Formula	Space group	Case	Method	Remark	Result
amorphous multicomponent oxide with In, Ga and Zn cations in a mole ratio of 1:4:1	-	O atom (bonded to 1 In and 2 Ga; 3.73 Å from the defect) at interstitial H (charge +1; as a hydroxyl; nearest metals Ga at 2.4 Å, Ga at 2.6 Å, In at 2.6 Å, Zn at 2.8 Å and In at 3.3 Å)	DFT-r2SCAN	not checked against measurements; a learned potential made the glass; includes a lasting rearrangement of the glass; without the cell's charged background, about 0.2 eV higher per unit of positive charge; with the core hole its sign may differ	initial-state O 1s binding-energy shift (relative to its element's mean in the defect-free film) 0.63 eV; initial-state O 1s binding-energy shift (relative to the same atom without the defect) 0.47 eV
alpha-cristobalite SiO2 (101) surface carrying 4.9 × 10¹⁴ single silanols/cm²	-	band of the torsion of OH bonded to Si (mixed with the bend of OH bonded to Hf and Zr; one mode per cell) at the reacting site after the step Zr-O-H* + HfCl4 → Zr-O-HfCl3* + HCl (earlier: ZrCl4 binds at O-H and loses Cl as HCl, then H2O replaces the grafted group's Cl with OH, releasing HCl (three times)), 1.6 nm² cell	r2SCAN+rVV10	the product may have lower forms; less sure, as it couples to atoms that were held	share of the named motion in the band 49 %
GaAs	F-43m, No. 216	O_i at the 30° As-core Shockley partial, Burgers vector 1/6⟨112⟩, line along ⟨110⟩, glide plane (111), core structure: glide set, with its core atoms paired along the line, one defect per 16.0 Å of line	HSE06 on r2SCAN geometries	the same calculation in r2SCAN missed its lab check in Si	binding energy to the dislocation (positive if they attract, charge 0) 0.83 eV; binding energy to the dislocation (positive if they attract, charge -2) 1.78 eV
a Si vacancy with added 4 H near the interface of SiO2 on Si0.75Ge0.25(110) strained to Si	-	2.9 Å into the Si0.75Ge0.25 from interface 1	DFT-HSE06	one site in one model	net spin moment (charge state 0) 0.00 μB
gas-phase addition MoO2(acac)2 + Si2H6 → MoO(SiH3O)(SiH3)(acac)2	-	acac: acetylacetonate	r2SCAN-D4//ωB97X-D3(BJ)	not checked against measurements; a lower saddle may exist	activation enthalpy at 298 K (from separated reactants, singlet path) 147.0 kJ/mol
ferroelectric Pca2_1 Hf0.5Zr0.5O2(001) film sandwiched between Ti-terminated TiC(111) electrodes under short-circuit conditions	-	8 cation planes thick, ordered alloy, rock-salt TiC strained to fit the film, abrupt single-domain model, polarization counted from cubic fluorite	r2SCAN+rVV10	the same calculation in HSE06 missed its lab check; the film became distorted at an interface	electron barrier (interface that the polarization points away from) 0.82 eV; electron barrier (interface that the polarization points toward) 0.35 eV
ZrSiO4	I41/amd	K on Si's site	DD-RSH-CAM	the carriers may be the host's own; a charge may not be stable	highest stable charge 3 e
transition state of the gas-phase protolysis Nb((CH3)3CN)(N(CH3)2)3 + (CH3)2NNH2 → Nb(CH3N(CH3)NH)((CH3)3CN)(N(CH3)2)2 + HN(CH3)2	-	singlet path	ωB97X-D3(BJ)	-	H-N distance (forming bond) 1.39 Å; H-N Mayer bond order (forming bond) 0.35
amorphous In-Zn oxide (In:Zn = 1:3)	-	Zn atom (neighbours O at 1.84, 1.84 and 1.89 Å; nearest metal Zn at 2.90 Å; 2.14 Å from the defect) at an O vacancy (charge +2; the missing O was bonded to 2 In and 2 Zn; nearest metals Zn at 2.1 Å, Zn at 2.5 Å, In at 2.5 Å, Zn at 2.9 Å and In at 2.9 Å)	LAK ΔSCF on r2SCAN geometries	not checked against measurements; a learned potential made the glass; includes a lasting rearrangement of the glass; without the cell's charged background, about 0.2 eV higher per unit of positive charge	core-level Zn 2p binding-energy shift (relative to its element's mean in the defect-free film) 0.64 eV
wurtzite GaN	P63mc	Nb on Ga's site, charge +1, 1 unpaired electron, no free-carrier scattering, 1e20 defects/cm³	PBEsol (partly with r2SCAN force constants) + T-matrix and Boltzmann transport	the same calculation in r2SCAN missed its lab check on dopants that give free carriers; the defect's scattering is probably a little low; leaves out scattering by the defect's spin or reorientation; from a small supercell, whose images affect the defect strongly; sensitive to a small gap between the defect's levels	mean phonon-defect scattering rate (1 THz) 0.28 ns⁻¹; mean phonon-defect scattering rate (1.5 THz) 2.1 ns⁻¹; mean phonon-defect scattering rate (2 THz) 19 ns⁻¹; mean phonon-defect scattering rate (3 THz) 97 ns⁻¹; mean phonon-defect scattering rate (4 THz) 50 ns⁻¹; mean phonon-defect scattering rate (6 THz) 35 ns⁻¹
ferroelectric orthorhombic HfO2	-	F_O-H_i pair, charge -1, spin 1/2, on the O site with 3 Hf at a mean 2.10 Å, about C1 symmetry, nucleus: Hf with 7 O at 2.03 to 2.26 Å, 5.88 Å from the atom with the most spin	DD-PBE0 on HSE06 geometries	hardly checked against measurements for such a metal; this charge is never the stable one; the electron may be partly the host's own; the orbital term is left out, and may be large; the isotropic part lacks core polarization	isotropic ¹⁷⁷Hf hyperfine coupling a 24.0 MHz; axial ¹⁷⁷Hf hyperfine coupling b (A∥ = a + 2b) 0.45 MHz
amorphous GaZnO_x (Ga/Zn = 2/1)	-	O atom (bonded to 2 Ga and 1 Zn; 3.50 Å from the defect) at interstitial H (charge +1; as a hydroxyl; nearest metals Zn at 2.3 Å, Ga at 2.4 Å, Ga at 2.9 Å, Zn at 3.0 Å and Ga at 3.1 Å)	DFT-r2SCAN	such values missed their lab check; a learned potential made the glass; includes a lasting rearrangement of the glass	quadrupole coupling C_Q of ¹⁷O 5.87 MHz; field-gradient asymmetry η 0.62
(110)-oriented silicon in which every top surface atom carries one H atom	-	etch step (*Si)(*SiH)2Si• + SF4(g) → (*Si)(*SiH)2SiF + SF3(g) (the dangling bond taking F from SF4), 1.25 nm² cell	r2SCAN+rVV10	this method missed its lab check on barriers; semilocal DFT tends to lower or remove radicals' barriers	activation barrier (from the adsorbed state) 0.42 eV; transition-state energy (relative to the separated reactants) -0.07 eV; reverse barrier (from the adsorbed products) 1.86 eV; overall barrier (largest rise from any state to a later one, desorption included) 0.42 eV
Hf(MeCp)2Me(OMe) adsorbed on bare β-Mo2N(001)	-	coverage 0.69 per nm², intact	rev-vdW-DF2	partly dissociated, with a bond stretched by over 18%; the surface is metastable, as it has a lower form	shortest bond from adsorbate Hf to surface Mo 2.92 Å
tetragonal HfO2:Si,Sn (P42/nmc, 6.25% Si and 6.25% Sn relative to all cations)	-	stress-free, one quasi-random Hf28Si2Sn2O64 cell	r2SCAN+rVV10	this method missed its lab check; the tetragonal cell is distorted, and is tetragonal only on average; functionals disagree widely	mean static permittivity (at fixed strain) 31.2; lowest principal static permittivity (at fixed strain) 16.6; middle principal static permittivity (at fixed strain) 37.1; highest principal static permittivity (at fixed strain) 40.1
amorphous InGaZnO4 (cooled at 3 K/ps)	-	H atom (neighbours Ga at 1.62 Å (which has 3 O), Zn at 1.96 Å (4 O); nearest O at 2.50 and 2.75 Å) at an O vacancy holding one H (charge 0; as H on metal; the missing O was bonded to 1 In, 1 Ga and 2 Zn; nearest metals Ga at 2.0 Å, In at 2.1 Å, Zn at 2.1 Å, Ga at 2.9 Å and Zn at 3.3 Å)	LAK on r2SCAN geometries	a learned potential made the glass; this form is never the stable one in HSE06	net s spin on the atom (in its PAW sphere) 0.009 electrons
amorphous multicomponent oxide with In, Ga and Zn cations in a mole ratio of 5:1:6	-	O atom (neighbours Zn at 1.91 Å (which has 4 O), Zn at 1.97 Å (5 O), Zn at 2.05 Å (5 O), In at 2.06 Å (5 O)), defect-free, quenched sample 5	HSE06 ΔSCF on r2SCAN geometries	not checked against measurements; a learned potential made the glass	core-level O 1s binding-energy shift (relative to its element's mean in the defect-free film) 0.16 eV
amorphous GaZnO_x (Ga/Zn = 1/5)	-	mean spectrum of 8 random O atoms, defect-free, quenched sample 6, 1 eV broadening, energy scale calibrated to ZnO's measured peak	r2SCAN with half a core hole	such values missed their lab check; a learned potential made the glass	onset of the O K-edge absorption (where the cross-section reaches 0.25 Mb) 532.12 eV; centroid of the O K-edge absorption (over 528 to 548 eV) 538.80 eV; peak energy of the O K-edge absorption (the only peak) 535.4 eV
wurtzite AlN	P63mc	Hf on Al's site next to a vacancy of N, charge 0, spin 1, about Cs symmetry, nucleus: Al with 4 N at 1.87 to 1.90 Å, 5.31 Å from the atom with the most spin, mean of 2 alike	r2SCAN on HSE06 geometries	-	quadrupole coupling eQVzz/h of ²⁷Al 1.88 MHz; net spin on the atom (in its Voronoi cell) 0.009 electrons
gas-phase dissociation SbH(NEtMe)2 → SbH(NEtMe) + NEtMe	-	-	CCSD(T)//ωB97X-D3(BJ)	not checked against measurements	bond dissociation energy at 0 K 2.23 eV
hydroxyl-covered anatase TiO2(001) with a terminal OH density of 4.7 × 10¹⁴ cm⁻²	-	Cl atom (bonded to Zr) of intact adsorbed ZrCl4, coverage 0.78 per nm²	HSE06 ΔSCF on r2SCAN+rVV10 geometries	its lab check passed, but had no case like this; the real surface's full reconstruction is left out	core-level Cl 2p3/2 binding energy (from the vacuum level of the adsorbate-free surface, calibrated to one measured line) 203.25 eV
galena (PbS)	-	K_Pb defect	r2SCAN+rVV10	-	Bader charge of the K atom (defect charge -1) 0.78 e
amorphous multicomponent oxide with In, Ga and Zn cations in a mole ratio of 1:2:1	-	O atom (bonded to 1 In and 2 Ga; 2.82 Å from the defect) at an O vacancy (charge +2; the missing O was bonded to 1 In, 1 Ga and 1 Zn; nearest metals Ga at 1.9 Å, Zn at 2.1 Å, In at 3.0 Å, In at 3.1 Å and In at 3.4 Å)	DFT-r2SCAN	not checked against measurements; a learned potential made the glass; the structure isn't a minimum in HSE06; includes a lasting rearrangement of the glass; without the cell's charged background, about 0.2 eV higher per unit of positive charge; with the core hole its sign may differ	initial-state O 1s binding-energy shift (relative to its element's mean in the defect-free film) 0.73 eV; initial-state O 1s binding-energy shift (relative to the same atom without the defect) 0.42 eV
diffusion of zinc along the Σ3 (111)[1-10] symmetrical tilt grain boundary in body-centered cubic molybdenum	-	-	DFT-r2SCAN	this method missed its lab check	migration barrier of the pair of substitutional Zn and a vacancy on Mo sites (along [1-10]) 1.53 eV; migration barrier of the pair of substitutional Zn and a vacancy on Mo sites (along [11-2]) 1.53 eV; migration barrier of the Zn interstitial or interstitialcy (along [1-10]) 1.59 eV; migration barrier of the Zn interstitial or interstitialcy (along [11-2]) 1.59 eV
clean Rh(111)	-	band of the bend of CH bonded to two C and Rh (mixed with the C-C stretch of CH bonded to two C and Rh; the 3rd highest in wavenumber of 6 such; 2 modes per cell) at the reacting site after the step RuCp2 → Ru(C5H5)* + C5H5*, 1.0 nm² cell	DFT-PBEsol	not checked against measurements; the product may have lower forms	infrared intensity (per cell, field normal to the surface) 0.7 km/mol
hydrogen grain-boundary diffusion along the CSL Σ5 (210)[001] symmetric tilt boundary in face-centred cubic iridium	-	-	DFT-r2SCAN	this method missed its lab check	segregation energy from its most stable site in bulk Ir (negative if bound) -0.90 eV
[Au(HSO4)(H2O)] = [Au(SO4)(H2O)]⁻ + H⁺ in aqueous solution	-	ligand, in any protonation state: sulfate	ωB97M-V/C-PCM//B3LYP-D4 with no outer waters and a literature proton hydration energy	the same calculation in ωB97M-V/SMD missed its lab check	pKa at 25 °C -1.8
gas-phase silylation Co(Me-amd)2 + SiH4 → Co(Me-amd)(SiH3) + HMe-amd	-	HMe-amd: N,N'-dimethylacetamidine, Me-amd: N,N'-dimethylacetamidinate	transition-state theory with Eckart tunneling on ωB97M-V//ωB97X-D3(BJ)	not checked against measurements	log10 of the reaction probability per collision (100 °C, high-pressure limit) -16.3; log10 of the reaction probability per collision (200 °C, high-pressure limit) -13.5; log10 of the reaction probability per collision (300 °C, high-pressure limit) -11.7; log10 of the reaction probability per collision (400 °C, high-pressure limit) -10.3
Pt(CH3)2(CO)2 adsorbed on Si-terminated PtSi(011) (b < a < c) precovered with 5.7 I nm⁻²	-	1.58 nm² cell	RPBE//rev-vdW-DF2	the same calculation in rev-vdW-DF2 missed its lab check on clean surfaces; the surface itself rearranges; it may split as it lands; it binds differently on the clean surface	change in adsorption energy from the clean surface (positive if weaker) 0.48 eV
bare α-Al2O3(0001)	-	reaction AlCl3* + CH3CN(g) → AlCl3(CH3CN)* at a top Al atom (originally bonded to 3 O), 1.37 nm² cell	r2SCAN+rVV10	not checked against measurements; a state may be metastable	reaction energy of the ligand's uptake 1.42 eV
the reaction Si2H6* → 2 SiH3* on Co/Si-terminated CoSi(100) precovered with 3.4 CO per nm²	-	1.17 nm² cell	r2SCAN+rVV10//rev-vdW-DF2	the same calculation in rev-vdW-DF2 missed its lab check on clean surfaces' barriers; the slab's lower magnetic state isn't used	reverse activation barrier from the separately adsorbed products 1.14 eV; energy of the transition state relative to the gas-phase reactant -2.09 eV
Ru(0001) slab with H adatoms in threefold fcc sites at full monolayer coverage	-	C atom (in a molecule with no bond to the surface; bonded to 3 H and N; one of 2 alike) of intact adsorbed SiMe3(NMe2), coverage 0.99 per nm²	RPBE ΔSCF on r2SCAN+rVV10 geometries	its lab check passed, but had no case like this	core-level C 1s binding energy (from the Fermi level, calibrated to one measured line) 285.08 eV